Computed values

formula, symmetry, case, functional, remark, result
Ga₄PSb₃, Cm, -1.6% equibiaxial strain in (001), r2SCAN+SOC, -, density of states within about 0.2 eV of the Fermi energy 0.017 states/eV per atom
Al₂N₃Sc, Cmc2₁, -, DFT (PBEsol), without LO-TO splitting, highest-frequency Γ mode without LO–TO splitting 775 cm-1
TiAu4, I4/m, -0.75% uniaxial strain along [100], HSE06 hybrid DFT, -, computed band gap 0.00 eV
SSeV, P3m1, constrained to the HfSSe lattice, HISS, -, computed band gap 0.00 eV